Computed values

Task: estimate the PBE with saddles result for Cu–0.15% Zr with a grain size of 100 nm and Σ5(310) grain boundaries.
Answer: activation energy of the metal in the covered boundary 1.35 eV, solute left in the grains 0.035 at%, segregation energy -1.63 eV and log10 of the lifetime in hours 6.37

Q: What does PBE with saddles give for Cu–0.15% Y with a grain size of 100 nm and Σ5(310) grain boundaries?
A: The activation energy of the metal in the covered boundary is 1.07 eV, the solute left in the grains is 0.035 at%, the segregation energy is -2.04 eV and the log10 of the lifetime in hours is 4.27.